{"compound": "baddeleyite (ZrO2)", "system": "lanthanum–chlorine complex (LaZr–ClO), charge -1, spin 1/2, on the O site with 3 Zr at a mean 2.09 Å, about C1 symmetry, nucleus: Zr with 6 O at 2.05 to 2.30 Å and 1 Cl at 2.49 Å, with the most spin", "method": "DFT-HSE06", "remark": "hardly checked against measurements for such a metal; the orbital term is left out, and may be large; the isotropic part lacks core polarization", "b(⁹¹Zr) (axial hf coupling, A∥ = a + 2b) [MHz]": 10.2}